Simulation summary

| Crystal | Space group | Theory | Atomic volume [Å^3/atom] |
|---|---|---|---|
| monoclinic Nb4TaVC2N4 | Cm, no. 8 | DFT (PBEsol) | 10.5 |